PBEsol predicts that rhombohedral Lu$_{4}$RuAuAg$_{2}$ (R$\bar{3}$m) has a density of 12.48 g/cm^3, an average nearest-neighbor distance ⟨d$_{NN}$⟩ of 2.887 Å, a length of lattice vector a of 4.855 Å, a lattice constant c of 23.74 Å and a Ru-site bond length averaged over the 8 nearest neighbours of 2.925 Å.

PBEsol predicts that orthorhombic Ta$_{2}$NS (Amm2) has a density of 12.31 g/cm^3, an average nearest-neighbor distance ⟨d$_{NN}$⟩ of 2.161 Å, a length of lattice vector a of 5.935 Å, a b of 9.159 Å and a lattice constant c of 6.076 Å.

PBEsol predicts that orthorhombic NbCr$_{2}$Si$_{6}$ (C222) (+1% biaxial strain in the (001) plane) has an electronic density of states near the Fermi level (within about 0.2 eV) of 0.425 states/eV per atom, an energy relative to the unstrained structure of 3.168 meV per atom and a ⟨σ$_{∥}$⟩ (tension positive) of 3.943 GPa.

PBEsol predicts that orthorhombic RuWO$_{5}$ (Amm2) (+2.25% biaxial strain in the (010) plane) has a computed band gap of 0.00 eV.

PBE predicts that tetragonal IrRhAl$_{2}$ (P4/mmm) has a basal-plane ρλ of 16.50 10⁻¹⁶ Ω m² and a ρλ figure of merit for c-axis transport of 20.71 10⁻¹⁶ Ω m².

WC gives 18R-zinc sulphide (+1% uniaxial strain along [0001]) a hole effective mass m$_{h}$* harmonically averaged over directions of 0.429 m₀. In the lab, unstrained ZnS (phase not stated) shows a hole mass of 0.58 m_e.

PBE gives trigonal Mg$_{5}$ZnO$_{6}$ (P$\bar{3}$m1) a hole effective mass m$_{h}$* harmonically averaged over directions of 1.682 m₀.

PBE predicts that cubic Ta$_{2}$Co$_{21}$B$_{6}$ (Fm$\bar{3}$m) has an electronic density of states near the Fermi level (within about 0.4 eV) of 1.016 states/eV per atom, a DOS spin polarization near E$_{F}$ of -41.24 % and a largest single-site spin moment (m$_{max}$) of 1.650 Bohr magnetons.